Calculations on AgScPaS4 (space group Imma, no. 74) with r2SCAN yield an electron effective mass m* of 0.52 mₑ.

Calculations on MgMnV5O12 (space group P1) with r2SCAN+U yield a NN V–O separation of 1.71 Å, a NN Mn–O separation of 2.08 Å and a NN Mg–O separation of 2.10 Å.

With r2SCAN+rVV10, we obtain for rocksalt europium monotelluride a real relative permittivity (n² − k²) at 633 nm of 6.3 and a dielectric loss factor ε″ at 633 nm wavelength of 2.0.

With r2SCAN+rVV10, we obtain for Cs3La3ZrSe8 (space group R-3m, no. 166) a Cs 5p electron count per atom (filled states) of 6.0, a Cs 5p-band center vs. VBM (occupied states) of -7.90 eV, a La 5d electron count per atom (filled states) of 1.7, a La 4f electron count per atom (filled states) of 0.2, a La 4f-band center vs. VBM (occupied states) of -0.70 eV and a Zr 4d electron count per atom (filled states) of 2.5.